Simulation summary

According to rev-vdW-DF2, the reaction SiBrCl* → SiCl* + Br* on Si-terminated TaSi2(10-12) has a d(Si–Br) at the transition state for the bond being cleaved of 2.60 Å, a transition-state imaginary-mode wavenumber with immobile slab atoms, sign dropped of 48 cm^-1, a net adsorbate charge at the transition state from Bader analysis of -0.42 e and a ZPE correction to the forward barrier of -0.02 eV.
At the rev-vdW-DF2 level, cleavage of bromine from surface-bound SiBrCl2, with SiCl2 and Br both staying adsorbed, on tetragonal MoSi2(112) terminated by silicon shows a d(Si–Br) at the transition state for the bond being cleaved of 2.81 Å, a transition-state imaginary-mode wavenumber with immobile slab atoms, sign dropped of 11 cm^-1, a net adsorbate charge at the transition state from Bader analysis of -0.62 e and a ZPE correction to the forward barrier of -0.02 eV.
According to rev-vdW-DF2, splitting of chemisorbed SiBr4 into adsorbed SiBr3 and a bromine adatom on Si-terminated NbSi2(10-12) has a d(Si–Br) at the transition state for the bond being cleaved of 2.38 Å, a transition-state imaginary-mode wavenumber with immobile slab atoms, sign dropped of 70 cm^-1, a net adsorbate charge at the transition state from Bader analysis of -0.24 e and a ZPE correction to the forward barrier of -0.02 eV.
At the rev-vdW-DF2 level, SiBr3* → SiBr2* + Br* on W(110) (remark: a reactant or product has no intact minimum; further bonds break past the saddle) shows a d(Si–Br) at the transition state for the bond being cleaved of 2.50 Å, a transition-state imaginary-mode wavenumber with immobile slab atoms, sign dropped of 23 cm^-1, a net adsorbate charge at the transition state from Bader analysis of -0.56 e and a ZPE correction to the forward barrier of -0.01 eV.